Crystal & Symmetry & Case & Functional & Remark & Surface energy γ [J/m^2] \\
\hline
NaSrAs (110) surface & F-43m, #216 & 15.1-Å-thick slab & MACE-MPA-0 (machine-learned potential) & - & 0.5 \\
Sc3AsTe2 (010) surface & C2/c, #15 & 18.0-Å-thick slab & HSE06 & doubtful: it includes the strain energy of another functional's geometry & 1.2 \\
Rh5Al (101) surface & P4/mmm, #123 & 10.6-Å-thick slab & PBEsol & - & 2.5 \\
Pb5CdS6 (10-10) surface & P-3m1, #164 & 7.1-Å-thick slab & r2SCAN & - & 0.4 \\
iridium diphosphide (IrP2) & P21/c, #14 & (010) surface plane, 11.6-Å-thick slab & PBEsol & - & 2.0 \\
SrYO & C2/m & (001) surface, 7.8 Å film & HSE06 & doubtful: it includes the strain energy of another functional's geometry & 0.6 \\
Ta3C2 & R-3c & (0001) surface, 9.9 Å film & TM & doubtful: it includes the strain energy of another functional's geometry & 3.9 \\
SrAg2Te2 (10-11) surface & P-3m1, #164 & 7.1-Å-thick slab & N12 & doubtful: it includes the strain energy of another functional's geometry & 0.1 \\